Calculated properties

Compound & Space group & Case & Functional & Surface energy [J/m2] \\
\hline
FeO & I4/mmm & (100) surface & r²SCAN+U+rVV10 & 1.14 \\